Calculated properties

| Crystal | System | Method | Remark | Change in the ideal tensile strength from the weaker perfect grain's (that being pulled the same way in its smallest cell) [%] |
|---|---|---|---|---|
| Σ3 (55-1)/(117)[1-10] asymmetric tilt grain boundary in fcc Cu | uniaxial tension normal to the boundary at 0 K, in-plane lattice fixed, 53-site bicrystal, narrowest width 2.5 Å, boundary spacing 13 Å | PBEsol | not checked against measurements; the boundary rearranged before its highest stress | -30.4 |